Computed values

* cubic Ir (space group Fm-3m, No. 225), cleavage along a (111) plane doped with Zr at Ir sites, 3.91 Zr per nm² or 1 per 4 primitive cells of the plane, neutral cell, cut between atomic planes 2.22 Å apart: r²SCAN unrelaxed cleavage energy at full separation 5.112 J m-2
* Ti5Si3 (space group P63/mcm), cleavage on the (0001) plane, Mn5Si3-type structure, cut between atomic planes 1.28 Å apart, with Ti outermost on one side and Ti and Si on the other: r²SCAN (remark: r2SCAN probably overstates the clean faces' magnetism) unrelaxed separation energy at an opening displacement of 1.05 Å 2.232 J m-2, unrelaxed separation energy at an opening displacement of 1.4 Å 2.848 J m-2, unrelaxed separation energy at an opening displacement of 1.9 Å 3.448 J m-2, unrelaxed separation energy at an opening displacement of 2.6 Å 3.898 J m-2, unrelaxed separation energy at an opening displacement of 3.6 Å 4.141 J m-2, unrelaxed cleavage energy at full separation 4.277 J m-2
* cubic Mo (space group Im-3m, No. 229), cleavage along a (100) plane doped with Bi at Mo sites, 2.52 Bi per nm² or 1 per 4 primitive cells of the plane, neutral cell, cut between atomic planes 1.58 Å apart: r²SCAN (remark: r2SCAN probably overstates the clean faces' magnetism) unrelaxed cleavage energy at full separation 5.974 J m-2
* InP (space group F-43m), cleavage on the (100) plane, cut between atomic planes 1.48 Å apart, with P outermost on one side and In on the other: r²SCAN unrelaxed separation energy at an opening displacement of 1.05 Å 1.853 J m-2, unrelaxed separation energy at an opening displacement of 1.4 Å 2.504 J m-2, unrelaxed separation energy at an opening displacement of 1.9 Å 3.042 J m-2, unrelaxed separation energy at an opening displacement of 2.6 Å 3.373 J m-2, unrelaxed separation energy at an opening displacement of 3.6 Å 3.613 J m-2